Computed values

According to PET-OMat-S (machine-learned potential), SnSc₂MgN₄ (I-42m) (remark: without LO-TO splitting) has an ω_max(Γ) of 610 1/cm.
At the MACE-MPA-0 (machine-learned potential) level, AuYC₂ (Amm2) (remark: without LO-TO splitting) shows an ω_max(Γ) of 1150 1/cm.
According to DFT (PBEsol), SrPdF6 (Fm-3m) (+3% biaxial strain in the (001) plane, other dimensions held) (remark: without LO-TO splitting) has an ω_max(Γ) of 587 1/cm.
At the DFT (r2SCAN) level, ordered AgZnAl₀.₅Ga₀.₅Te₃ (P1) (external pressure of 1.5 GPa) (remark: without LO-TO splitting) shows an ω_max(Γ) of 335 1/cm.